Calculated properties

1. zinc scandium chromium oxide (ZnSc₂CrO₆) [P1̄, triclinic]: r2SCAN+U theoretical density 4.22 g cm⁻³, decomposition energy ΔE_d (compound minus competing phases) 90 meV/atom
2. indium tin oxide (In₂Sn₂O₅) [P2₁/c, monoclinic]: r2SCAN+rVV10 theoretical density 6.60 g cm⁻³, decomposition energy ΔE_d (compound minus competing phases) 50 meV/atom, E_coh 4.60 eV atom⁻¹, total density of states (TDOS) at E_F 0.02 per eV per atom